When an F atom (bonded to 2 Hf of the surface) of reacted MoF6 (split into F5Mo (on O) and F (on Hf)) on aminated (001) surface of monoclinic HfO2 with 3.8 bridging NH2 and 3.8 bridging OH groups per nm² (θ = 0.95 nm⁻²) is calculated with r2SCAN ΔSCF on r2SCAN+rVV10 geometries (remark: not checked against measurements; the surface is metastable, as it has a lower form; other products may be lower), the ΔBE(F 1s) vs. F bonded to Mo in MoF6(g) is -3.63 eV, the F 1s BE shift, initial-state part (reference: F bonded to Mo in gas-phase MoF6) is -2.67 eV and the core-hole screening part of the F 1s CLS relative to F bonded to Mo in an isolated MoF6 molecule is -0.96 eV. We ran r2SCAN ΔSCF on r2SCAN+rVV10 geometries on an F atom (in ClF2; bonded to Cl, and to Zn of the surface) of reacted ClF3 (split into ClF2 (on O and Zn) and F (on Zn)) on bare wurtzite ZnO(10-10) (coverage 0.75 per nm²) (remark: not checked against measurements; other products may be lower; less sure, as electrons probably drifted into a level that the hole pulls down) and found that its F 1s BE shift from the 3-atom average of F bonded to Cl in gas-phase ClF3 is -3.33 eV and its final-state (screening) contribution to the F 1s binding-energy shift relative to F bonded to Cl in gaseous ClF3, averaged over 3 such atoms is -2.14 eV. When an F atom (in CF; bonded to C) of reacted CF2 (split into CF (on O and Zr) and F (on Zr)) on clean (-111)-oriented monoclinic ZrO2 surface (θ = 0.75 nm⁻²) is calculated with r2SCAN ΔSCF on r2SCAN+rVV10 geometries (remark: not checked against measurements; other products may be lower), the ΔBE(F 1s) vs. F bonded to C in CF2(g) is -3.51 eV, the F 1s BE shift, initial-state part (reference: F bonded to C in gas-phase CF2) is -1.41 eV and the core-hole screening part of the F 1s CLS relative to F bonded to C in an isolated CF2 molecule is -2.10 eV.